Calculated properties

LDA predicts that BaCaNH [P6_3mc, No. 186] has an atomic volume of 18 Å³ per atom.
GGA-PBEsol gives Sr2Ti2Sb2OF2 [I4/mmm, No. 139] a density of states within about 0.2 eV of the Fermi energy of 0.403 states/eV per atom.
revTPSS gives alpha-WB [I41/amd] (at 10 GPa) a computed bandgap of 0.0 eV. Measurements on WB (I41/amd) at ambient pressure find a band gap of 0 eV (a metal, no gap).
r²SCAN predicts that Sr4BiBr5 [C2/m, No. 12] has a transverse elastic wave velocity in the polycrystal of 1.500 km s⁻¹ and a θD^el of 145.9 K.